Within r2SCAN meta-GGA, SrPdGa (Pnma) is found to have a computed E_gap of 0.00 eV. Within r2SCAN+U, CuNiF6 (R-3, #148) is found to have a calculated density of 4.37 g cm⁻³ and a formation energy with respect to competing phases of 21 meV/atom.